Within MACE-MPA-0 (machine-learned potential), Ca5Tl4Sn [P4/mmm, No. 123] is found to have a V/N of 29.4 Å^3/atom.